With B3LYP-D4/C-PCM with no outer waters, we obtain for [Te(C6H6O7)(OH)2(H2O)] dissolved in water (distorted octahedral, singlet, ligand bound by 1 alcohol O and 2 carboxyl O, protonated at carboxyl O ×2; ligand, in any protonation state: citrate) a O-H bond length of the most positive H of 0.977 Å, a zero-point energy of 472.8 kJ/mol and a coordination number of Te of 6.